First-principles data

crystal & case & method & remark & result \\
\hline
hydrolytic cleavage of the silicon–carbon bond of the low-k organosilicate model compound Si(OH)$_3$-CH$_3$ by H$_3$O⁺ in aqueous acid & 6 further explicit waters, etchant at 1 mol/L, dissociative path & r2SCAN-D4/SMD//B3LYP-D4 & this method missed its lab check; probably too high, as the hydronium must stay beside the bond & Gibbs energy barrier at 25 °C (largest rise from the reactants or any minimum reached first) 155.2 kJ/mol; log10 of the Eyring rate per bond in s⁻¹ (25 °C, 1 mol/L of etchant) -14.4 \\
H$_3$PO$_4$-promoted Si–N hydrolysis of the silicon nitride model cluster Si(NH$_2$)$_2$F-NHSiH$_3$ in water & 3 further explicit waters, etchant at 1 mol/L, associative path & LC-ωPBE-D3(BJ)/SMD//B3LYP-D4 & this method missed its lab check; probably overstates the barrier, as another protonated group would leave first; another of the molecules may react from a side branch more easily; ωB97M-V's Si-N barriers are far below those from measured etch rates & Gibbs energy barrier at 25 °C (largest rise from the reactants or any minimum reached first) 66.5 kJ/mol; log10 of the Eyring rate per bond in s⁻¹ (25 °C, 1 mol/L of etchant) 1.1 \\
aqueous cleavage of the Si-H bond of SiF$_3$-H by OH⁻ with N(CH$_3$)$_4$⁺ & 3 further explicit waters, etchant at 1 mol/L, its parts already together, associative path & PBE0-D3(BJ)/SMD//B3LYP-D4 & this method missed its lab check; another path, with a much lower barrier, may be taken instead & Gibbs energy barrier at 25 °C (largest rise from the reactants or any minimum reached first) 93.9 kJ/mol; log10 of the Eyring rate per bond in s⁻¹ (25 °C, 1 mol/L of preassociated etchant) -3.7 \\
the aqueous cleavage of the Zr-O bond of Zr(OH)2F-OZr(OH)3 (a cluster model of ZrO2) by H3PO4 & 3 further explicit waters, etchant at 1 mol/L, a path on which the metal first binds the new group & ωB97M-V/SMD//B3LYP-D4 & this method missed its lab check; the metal has fewer neighbors than in many solids, so may react far more easily than its film; the metal may hold too few waters; ωB97M-V's barriers on metals are below measured ones; forms with a further bridge, which can be much lower, were left out & Gibbs energy barrier at 25 °C (largest rise from the reactants or any minimum reached first, even off the path) 49.5 kJ/mol; log10 of the Eyring rate per bond in s⁻¹ (25 °C, 1 mol/L of etchant) 4.1 \\
the aqueous oxidation of the Si-H bond of SiH2(CH3)-H (a cluster model of hydrogen-rich SiC or SiCO) by peracetic acid & 3 further explicit waters, etchant at 1 mol/L, multistep oxidation & ωB97M-V/C-PCM//B3LYP-D4 & this method missed its lab check & Gibbs energy barrier at 25 °C (largest rise from the reactants or any minimum reached first) 155.4 kJ/mol; log10 of the Eyring rate per bond in s⁻¹ (25 °C, 1 mol/L of etchant) -14.4 \\
F⁻-induced cleavage of the Ge–O bond in a Ge(OH)$_3$-OSiH$_3$ cluster representing the oxide of SiGe in water & 1 further explicit water, etchant at 1 mol/L, associative path & ωB97M-V/SMD//B3LYP-D4 & this method missed its lab check; with so few waters the barrier may be far off & Gibbs energy barrier at 25 °C (largest rise from the reactants or any minimum reached first) 61.1 kJ/mol; log10 of the Eyring rate per bond in s⁻¹ (25 °C, 1 mol/L of etchant) 2.1; log10 of the second-order Eyring rate constant per bond in L mol⁻¹ s⁻¹ (25 °C, dilute limit) 8.9 \\
Sc–O bond cleavage in Sc(OH)F(H$_2$O)-OSc(OH)$_2$(H$_2$O) (a cluster model of Sc$_2$O$_3$) by HF$_2$⁻ in aqueous solution & 3 further explicit waters, etchant at 1 mol/L, an alternative to the lowest path found, a path on which the metal first binds the new group & LC-ωPBE-D3(BJ)/SMD//B3LYP-D4 & this method missed its lab check; the metal has fewer neighbors than in many solids, so may react far more easily than its film; the metal may hold too few waters; ωB97M-V's barriers on metals are below measured ones; forms with a further bridge, which can be much lower, were left out & Gibbs energy barrier at 25 °C (largest rise from the reactants or any minimum reached first) 49.2 kJ/mol \\
acid hydrolysis of the Hf–O bond in the HfO$_2$ cluster model HfF$_3$-OHf(OH)$_3$ by aqueous H$_3$O⁺ & 3 further explicit waters, etchant at 1 mol/L, hydrolysis & ωB97M-V/SMD//B3LYP-D4 & this method missed its lab check; the metal has fewer neighbors than in many solids, so may react far more easily than its film; the metal may hold too few waters; ωB97M-V's barriers on metals are below measured ones; forms with a further bridge, which can be much lower, were left out & Gibbs energy barrier at 25 °C (largest rise from the reactants or any minimum reached first) 72.0 kJ/mol; log10 of the Eyring rate per bond in s⁻¹ (25 °C, 1 mol/L of etchant) 0.2 \\
attack of F⁻(aq) that cleaves the Hf–O linkage in Hf(OSiH$_3$)$_2$(OH)–OSiH$_3$ (a molecular model of hafnium silicate) & 3 further explicit waters, etchant at 1 mol/L, a path on which the metal first binds the new group & ωB97M-V/SMD//B3LYP-D4 & this method missed its lab check; the metal has fewer neighbors than in many solids, so may react far more easily than its film; the metal may hold too few waters; ωB97M-V's barriers on metals are below measured ones; forms with a further bridge, which can be much lower, were left out & Gibbs energy barrier at 25 °C (largest rise from the reactants or any minimum reached first) 63.5 kJ/mol; log10 of the Eyring rate per bond in s⁻¹ (25 °C, 1 mol/L of etchant) 1.7 \\
acid attack by aqueous H$_3$O⁺ on the silicon nitride model cluster Si(NH$_2$)$_3$-NH$_2$ with hydrolysis of its Si–N bond & no further explicit waters, etchant at 1 mol/L, an alternative to the lowest path found, associative path & ωB97M-V/SMD//B3LYP-D4 & this method missed its lab check; with so few waters the barrier may be far off; ωB97M-V's Si-N barriers are far below those from measured etch rates & Gibbs energy barrier at 25 °C (largest rise from the reactants or any minimum reached first) 62.7 kJ/mol \\
oxidation of the Si-Si bond in the silicon cluster model SiH$_2$F-SiH$_3$ by aqueous H$_2$O$_2$/NH$_3$ & 3 further explicit waters, etchant at 1 mol/L, its parts already together, an alternative to the lowest path found, multistep oxidation & ωB97M-V/SMD//B3LYP-D4 & this method missed its lab check & Gibbs energy barrier at 25 °C (largest rise from the reactants or any minimum reached first) 33.4 kJ/mol \\
HF-mediated Ga–O bond scission in the Ga$_2$O$_3$ model cluster GaF$_2$(H$_2$O)-OGa(OH)$_2$(H$_2$O) in water & 3 further explicit waters, etchant at 1 mol/L, a path on which the metal first binds the new group & LC-ωPBE-D3(BJ)/SMD//B3LYP-D4 & this method missed its lab check; the metal has fewer neighbors than in many solids, so may react far more easily than its film; the metal may hold too few waters; ωB97M-V's barriers on metals are below measured ones; forms with a further bridge, which can be much lower, were left out & Gibbs energy barrier at 25 °C (largest rise from the reactants or any minimum reached first) 36.7 kJ/mol; log10 of the Eyring rate per bond in s⁻¹ (25 °C, 1 mol/L of etchant) 6.4 \\